Computed values

PBEsol gives Zr<sub>8</sub>N<sub>5</sub> [P-4m2] a shear modulus μ of 94 GPa and a tensile modulus of 242 GPa. r2SCAN gives CoIn8V7O32 [Fmm2] a shear modulus μ of 41 GPa and a tensile modulus of 107 GPa. r2SCAN gives W<sub>15</sub>Sc<sub>16</sub>PdN<sub>48</sub> [P1] a shear modulus μ of 71 GPa and a tensile modulus of 189 GPa. r2SCAN predicts that Zr4Os2C [Fd-3m] has a shear modulus μ of 85 GPa and a tensile modulus of 222 GPa. r2SCAN gives VCa<sub>16</sub>Si<sub>7</sub>O<sub>32</sub> [P1] a shear modulus μ of 52 GPa and a tensile modulus of 134 GPa. PBEsol predicts that double perovskite IrMgLa<sub>2</sub>O<sub>6</sub> has a shear modulus μ of 54 GPa and a tensile modulus of 147 GPa. r2SCAN predicts that CuHf<sub>2</sub>N [Cmcm] has a shear modulus μ of 86 GPa and a tensile modulus of 223 GPa. r2SCAN predicts that SnNbZr [I4/mmm] has a shear modulus μ of 47 GPa and a tensile modulus of 125 GPa.